Computed values

At the r2SCAN level, Au2Zn2In [No. 127] shows a DOS near E_F (about ±0.2 eV) of 0.270 states/eV per atom.
At the PBEsol level, a Se-on-I substitution (next to 2 Ca and 1 Sr) in a sheet of Sr2CaI6 (1 of 18 replaced) shows a total magnetization of the cell of 1 μ_B and a maximum site-projected spin moment of 0.525 μ_B.
According to HSE06, the (100) Hf2PtSi2 surface [No. 127] (6.3 Å thick) has a calculated minimum vertical band gap of 0.562 eV.
According to AM05, a neutral S self-interstitial in Cd5Zn2STe6 [No. 1] (relative to the pure elements, supercell of 28 atoms) (remark: doubtful: it includes the strain energy of another functional's geometry) has an energy of formation of 1.0 eV.
At the r²SCAN+rVV10 level, the (010) surface of Ca2RuSi2 [C2/m] (4.3 Å film) shows a vacuum work function of 2.5 eV.
According to MS-B86bl, In5GaN3PAs2 [No. 8] (remark: doubtful: it includes the strain energy of another functional's geometry) has an E_form of 0.1 eV per atom.
According to PBEsol, the (110) NiVO4 surface [No. 15] (13.6 Å thick) has a maximum site-projected spin moment of 1.157 μ_B.
At the mBEEF level, the (010) NiTi surface [No. 62] (6.1 Å thick) shows a DOS near E_F (about ±0.2 eV) of 1.251 states/eV per atom.